Calculated properties

MgHgSn2P4 (space group No. 82)
functional: r2SCAN+rVV10
volume: 24.9 Å³/atom